{"formula": "GeSi5N8", "sg": "Pm", "case": "+1% biaxial strain in the (010) plane", "xc": "GGA-PBEsol", "mean atomic volume [A^3/atom]": 10.9}
{"formula": "Al2GaP2As", "sg": "Cm, no. 8", "case": "under biaxial strain of +3% in the (001) plane, other dimensions fixed", "xc": "HSE06@PBE", "calculated min. direct gap [eV]": 1.924}
{"formula": "Al3YO6", "sg": "R3, no. 146", "xc": "HSE06@PBE", "calculated energy gap [eV]": 6.90}
{"formula": "Ti2CaBaO6", "sg": "P4/mmm, no. 123", "case": "P = 4 GPa", "xc": "GLLB-SC", "calculated min. direct gap [eV]": 4.144}
{"formula": "GaZn2CuS4", "sg": "I-42m, no. 121", "xc": "PW91", "remark": "doubtful: it includes the strain energy of another functional's geometry", "formation enthalpy [eV/atom]": -0.70}
{"formula": "Zr2TiSiO8", "sg": "Cmm2", "xc": "GGA-PBEsol", "remark": "without LO-TO splitting", "highest-frequency Γ mode without LO–TO splitting [1/cm]": 812}
{"formula": "In5P3As2", "sg": "I-4m2, no. 119", "xc": "GGA-PBEsol", "formation enthalpy [eV/atom]": -0.20}
{"formula": "In3NAs2", "sg": "Imm2", "case": "+3% biaxial strain in the (001) plane", "xc": "GGA-PBEsol", "longest As bond length in the first coordination shell [Å]": 2.676, "ε_⊥ (normal to the (001) plane) [%]": -4.033}
{"formula": "Al2InBAs4", "sg": "P3m1, no. 156", "xc": "TPSS", "mean atomic volume [A^3/atom]": 22.3}
{"formula": "divanadium pentoxide (V2O5)", "sg": "I4/mmm, no. 139", "xc": "GGA-PBE", "density of states within about 0.2 eV of the Fermi energy [states/eV per atom]": 0.289}
{"formula": "Heusler Fe2MnSi", "case": "+2.4% strain along the [111] axis, no transverse cell relaxation", "measured": "unstrained Fe2MnSi (L2_1, Fm-3m): saturation moment per atom = 0.44 μB", "xc": "GGA-PBEsol", "total magnetic moment per atom [μ_B/atom]": 0.75}
{"formula": "Ti3S2", "sg": "R32, no. 155", "xc": "PET-OMat-S (machine-learned potential)", "mean atomic volume [A^3/atom]": 16.6}